First-principles data

compound	symmetry	case	theory	remark	result	measured
TiWN	P3m1	neutral Ti vacancy, 27-atom cell	DFT (PBEsol)	doubtful: the average over energy may be far from the value at the Fermi level itself, and can even change the other way	density of states within about 0.4 eV of the Fermi level 0.403 states/eV per atom	-
ordered Hf₀.₅Zr₀.₅S₁.₅Te₀.₅	Cm	freestanding sheet, 1 monolayer	rVV10	doubtful	work function 5.1 eV	-
As₂Se₃	C2/m	freestanding sheet, 1 monolayer	PBE+D3(BJ)	-	mean electron effective mass 0.12 electron masses	-
laitakarite (Bi₄Se₃)	-	-	r2SCAN+D3(BJ)	-	theoretical gap between filled and empty levels 0.167 eV	-
rhombohedral Bi (112̄0)	-	11.5 Å thick	DFT (PBE)	-	work function 4.2 eV	Bi (α-As type, R-3m): work function 4.3 eV
Cd5S3Te2	I-4m2	(100) surface, 8.8 Å film	PBE+D4	doubtful: it includes the strain energy of another functional's geometry	surface energy 0.4 J/m²	-
Si-I (111)	-	H-passivated thin film, t = 15.7 Å	DFT (PBE)	-	ionization potential 4.7 eV	-
ordered Zr₀.₇₅Ti₀.₂₅O₂	I4̄2m	Liᵢ⁰ defect, periodic cell with 24 atoms	DFT (PBE)	doubtful	net spin moment of the cell 1 μB	-
ordered W₀.₂₅Mo₀.₇₅Te₂	P6̄m2	V_Te⁰ defect (site 4 of 4), 36-atom supercell, elemental reference states	DFT (r2SCAN)	doubtful: it includes the strain energy of another functional's geometry	formation energy 1.8 eV	-
ordered Hg₀.₅Cd₀.₅S₀.₅Te₀.₅ (112̄0)	R3m	4.4 Å thick	DFT (PBEsol)	-	ionization potential 5.5 eV	-
zinc-blende AlP (110)	F4̄3m	9.7 Å thick	DFT (r2SCAN)	-	electron affinity 4.6 eV	-
stannite-type HgCu₂SiTe₄	-	B_Si defect, 1 of 4 replaced	PET-MAD-S 1.6 (machine-learned potential)	-	substitution energy 0.9 eV	-
ZrMg	R3̄m	-	WC	doubtful: it includes the strain energy of another functional's geometry	formation energy 0.1 eV per atom	-
ZrTiO4	I-4m2	(100) surface, 5.8 Å film	DFT (PBEsol)	-	electron affinity 4.0 eV	-
vacancy-ordered double perovskite Cs₂TeI₆ (111)	-	6.7 Å thick	DFT (PBEsol)	-	surface energy 0.1 J/m²	-
InYN₂ (110)	P4/mmm	9.6 Å thick	DFT (PBE)	doubtful	density of states within about 0.2 eV of the Fermi level 0.061 states/eV per atom	-
PdPtSi₂ (010)	Pmn2₁	11.1 Å thick	PET-OMAD-S (machine-learned potential)	-	surface energy 1.7 J/m²	-
ordered Nb₂Si₀.₅GeSn₁.₅	Imm2	-	MACE-MPA-0 (machine-learned potential)	-	formation energy 0.0 eV per atom	-
PbSb2O6-type SrSb₂O₆ (112̄0)	P3̄1m	8.0 Å thick	DFT (r2SCAN)	doubtful: it includes the strain energy of another functional's geometry	surface energy 1.4 J/m²	-
ordered Cd₀.₅Zn₀.₅O (112̄0)	R3m	10.1 Å thick	DFT (PBEsol)	-	mean distance to the nearest neighbour 1.977 Å; distance between the film's outermost nuclei 8.922 Å; shortest distance between two atoms 1.857 Å	-
orthorhombic SnCd₂O₄	-	V_Cd⁰ defect, periodic cell with 28 atoms	DFT (PBE)	-	net spin moment of the cell 2 μB; largest spin moment on one atom 0.256 μB	-
B2Te5	I4/m	(100) surface, 16.0 Å film	PBE+D3(BJ)	-	electron affinity 4.3 eV	-
ScLuSi₂O₇	C2	Luᵢ⁰ defect, periodic cell with 33 atoms	DFT (PBE)	-	net spin moment of the cell 1 μB; largest spin moment on one atom 0.144 μB	-
NbTa₂CN₂	P1	V_Nb⁰ defect, 36-atom supercell, elemental reference states	DFT (PBE)	-	formation energy 6.2 eV	-